Calculated properties

r²SCAN+rVV10 run on bare amorphous Al2O3, ligand transfer O* + TiF4 → O-TiF3* + F*, which hands F to a top Al atom (originally bonded to 3 O), 1.11 nm² cell (remark: one patch of a glass that a learned potential made) finished: F-Al separation at the saddle point (bond formed in the reaction) = 1.68 Å, Ti-O separation at the saddle point (bond formed in the reaction) = 1.89 Å, interatomic Ti-F distance in the activated complex (bond cleaved by the reaction) = 2.83 Å, lower-bound estimate of the imaginary harmonic frequency at the transition state = 93 1/cm